{"compound": "amorphous InGaZnO₄ quenched at 3 K/ps", "system": "In atom (bonded to 4 O; 3.80 Å from the defect) at an O vacancy (charge +2; the missing O was bonded to 2 In, 1 Ga and 1 Zn; nearest metals Zn at 2.0 Å, In at 2.4 Å, Ga at 2.6 Å, In at 2.8 Å and Zn at 3.2 Å)", "method": "LAK on r2SCAN geometries", "remark": "such values missed their lab check, which had only other elements; a learned potential made the glass", "quadrupole coupling C_Q of ¹¹⁵In [MHz]": -211}
{"compound": "amorphous ternary oxide containing indium and gallium in a mole ratio of 1 to 2", "system": "In atom (bonded to 5 O; 3.73 Å from the defect) at interstitial H (charge -1; as a hydroxyl; nearest metals In at 2.6 Å, In at 2.7 Å, Ga at 2.9 Å, Ga at 3.0 Å and Ga at 3.2 Å)", "method": "HSE06 on r2SCAN geometries", "remark": "such values missed their lab check, which had only other elements; a learned potential made the glass; metals trap two of the electrons, and in HSE06 such forms are almost never as stable as charge +1; includes a lasting rearrangement of the glass", "quadrupole coupling C_Q of ¹¹⁵In [MHz]": -171}
{"compound": "amorphous mixed oxide of indium, gallium and zinc in the atomic proportions 3:1:2", "system": "In atom (bonded to 5 O; 3.93 Å from the defect) at an O vacancy (charge +2; the missing O was bonded to 2 In, 1 Ga and 1 Zn; nearest metals In at 2.1 Å, In at 2.3 Å, Ga at 2.4 Å, Zn at 2.9 Å and Ga at 3.3 Å)", "method": "LAK on r2SCAN geometries", "remark": "such values missed their lab check, which had only other elements; a learned potential made the glass; includes a lasting rearrangement of the glass", "quadrupole coupling C_Q of ¹¹⁵In [MHz]": -214}
{"compound": "glassy In₂O₃", "system": "In atom (bonded to 6 O; 2.90 Å from the defect) (the higher in coupling of 2 such) at interstitial H (charge -1; as a hydroxyl; nearest metals In at 2.9 Å, In at 2.9 Å, In at 2.9 Å, In at 3.0 Å and In at 3.0 Å)", "method": "r2SCAN", "remark": "such values missed their lab check, which had only other elements; a learned potential made the glass; it may ionize in a larger cell; metals trap two of the electrons, and in HSE06 such forms are almost never as stable as charge +1; includes a lasting rearrangement of the glass; the sign means little, as η is near 1", "quadrupole coupling C_Q of ¹¹⁵In [MHz]": 221, "field-gradient asymmetry η": 0.91}
{"compound": "amorphous In-Ga-Zn oxide (In:Ga:Zn = 2:3:1)", "system": "In atom (bonded to 6 O at 2.12 to 2.25 Å), defect-free, quenched sample 1", "method": "LAK on r2SCAN geometries", "remark": "such values missed their lab check, which had only other elements; a learned potential made the glass", "quadrupole coupling C_Q of ¹¹⁵In [MHz]": 129}
{"compound": "amorphous ternary oxide containing indium and gallium in a mole ratio of 1 to 1", "system": "In atom (bonded to 5 O and 1 H; to 5 O without the defect; 1.98 Å from the defect) at interstitial H (charge -1; as H on metal; nearest metals Ga at 1.7 Å, In at 2.0 Å, Ga at 3.3 Å, In at 3.3 Å and In at 3.4 Å)", "method": "HSE06 on r2SCAN geometries", "remark": "such values missed their lab check, which had only other elements; a learned potential made the glass; usually not the lowest form at this charge", "quadrupole coupling C_Q of ¹¹⁵In [MHz]": -222}
{"compound": "amorphous mixed oxide of indium, gallium and zinc in the atomic proportions 1:1:2", "system": "In atom (bonded to 6 O; 2.77 Å from the defect) at interstitial H (charge -1; as a hydroxyl; nearest metals Zn at 2.4 Å, Zn at 2.5 Å, Zn at 2.6 Å, In at 2.8 Å and Zn at 3.1 Å)", "method": "LAK on r2SCAN geometries", "remark": "such values missed their lab check, which had only other elements; a learned potential made the glass; it may ionize in a larger cell; metals trap two of the electrons, and in HSE06 such forms are almost never as stable as charge +1", "quadrupole coupling C_Q of ¹¹⁵In [MHz]": 311}
{"compound": "amorphous In-Ga-Zn oxide (In:Ga:Zn = 4:2:3)", "system": "In atom (bonded to 5 O; 2.98 Å from the defect) at interstitial H (charge +1; as a hydroxyl; nearest metals In at 2.6 Å, In at 2.6 Å, In at 2.7 Å, Ga at 2.8 Å and In at 3.0 Å)", "method": "HSE06 on r2SCAN geometries", "remark": "such values missed their lab check, which had only other elements; a learned potential made the glass", "quadrupole coupling C_Q of ¹¹⁵In [MHz]": 155}
{"compound": "amorphous ternary oxide containing indium and gallium in a mole ratio of 3 to 1", "system": "In atom (bonded to 5 O; to 6 O without the defect; 2.40 Å from the defect) at interstitial H (charge +1; as a hydroxyl; nearest metals In at 2.4 Å, Ga at 2.7 Å, In at 2.7 Å, In at 2.8 Å and In at 2.9 Å)", "method": "r2SCAN", "remark": "such values missed their lab check, which had only other elements; a learned potential made the glass", "quadrupole coupling C_Q of ¹¹⁵In [MHz]": -172, "field-gradient asymmetry η": 0.63}
{"compound": "amorphous ternary oxide containing indium and zinc in a mole ratio of 5 to 1", "system": "In atom (bonded to 6 O at 2.12 to 2.41 Å), no defects, quench #1", "method": "HSE06 on r2SCAN geometries", "remark": "such values missed their lab check, which had only other elements; a learned potential made the glass", "quadrupole coupling C_Q of ¹¹⁵In [MHz]": -229}
{"compound": "amorphous mixed oxide of indium, gallium and zinc in the atomic proportions 2:1:2", "system": "In atom (bonded to 5 O; 3.29 Å from the defect) at interstitial H (charge +1; as a hydroxyl; nearest metals Ga at 2.3 Å, Zn at 2.4 Å, Ga at 2.5 Å, Ga at 2.9 Å and In at 3.3 Å)", "method": "LAK on r2SCAN geometries", "remark": "such values missed their lab check, which had only other elements; a learned potential made the glass; includes a lasting rearrangement of the glass", "quadrupole coupling C_Q of ¹¹⁵In [MHz]": 184}
{"compound": "amorphous mixed oxide of indium, gallium and zinc in the atomic proportions 5:1:6", "system": "In atom (bonded to 4 O at 2.03 to 2.10 Å), no defects, quench #2", "method": "r2SCAN with semicore states", "remark": "such values missed their lab check, which had only other elements; a learned potential made the glass", "quadrupole coupling C_Q of ¹¹⁵In [MHz]": -197}
{"compound": "amorphous ternary oxide containing indium and zinc in a mole ratio of 1 to 5", "system": "In atom (neighbours O at 2.04, 2.10, 2.17 and 2.33 Å; H at 1.80 and 2.35 Å; nearest metal Zn at 2.98 Å; 1.8 Å from the defect) at an O vacancy holding two H (charge 0; as two H on metals; the missing O was bonded to 3 In; nearest metals In at 2.0 Å, In at 2.3 Å, In at 2.8 Å, Zn at 3.5 Å and Zn at 3.6 Å)", "method": "HSE06 on r2SCAN geometries", "remark": "such values missed their lab check, which had only other elements; a learned potential made the glass", "quadrupole coupling C_Q of ¹¹⁵In [MHz]": 392, "field-gradient asymmetry η": 0.39}
{"compound": "amorphous mixed oxide of indium, gallium and zinc in the atomic proportions 1:2:1", "system": "In atom (bonded to 5 O; 3.56 Å from the defect) at interstitial H (charge -1; as H on metal; nearest metals Zn at 1.6 Å, Ga at 1.8 Å, In at 3.1 Å, Ga at 3.2 Å and Ga at 3.2 Å)", "method": "LAK on r2SCAN geometries", "remark": "such values missed their lab check, which had only other elements; a learned potential made the glass; usually not the lowest form at this charge; the sign means little, as η is near 1", "quadrupole coupling C_Q of ¹¹⁵In [MHz]": 239}
{"compound": "amorphous mixed oxide of indium, gallium and zinc in the atomic proportions 1:4:1", "system": "In atom (bonded to 5 O at 2.08 to 2.22 Å), no defects, quench #2", "method": "r2SCAN with semicore states", "remark": "such values missed their lab check, which had only other elements; a learned potential made the glass", "quadrupole coupling C_Q of ¹¹⁵In [MHz]": -222}
{"compound": "amorphous mixed oxide of indium, gallium and zinc in the atomic proportions 2:2:1", "system": "In atom (bonded to 5 O and 1 H; to 6 O without the defect; 1.93 Å from the defect) at interstitial H (charge -1; as H on metal; nearest metals Zn at 1.9 Å, In at 1.9 Å, In at 2.1 Å, In at 3.2 Å and In at 3.3 Å)", "method": "LAK on r2SCAN geometries", "remark": "such values missed their lab check, which had only other elements; a learned potential made the glass; usually not the lowest form at this charge", "quadrupole coupling C_Q of ¹¹⁵In [MHz]": -142}